{"compound": "Ga at the Σ5 (310)[001] symmetric tilt grain boundary in fcc Ag", "system": "most stable site, one solute atom per 1.07 nm²", "method": "r²SCAN", "shortest Ga–Ag interatomic distance involving the solute [angstrom]": 2.55, "Bader charge of the gallium solute [e]": 0.28, "Voronoi polyhedral volume of the Ga solute atom [Å^3]": 17.3}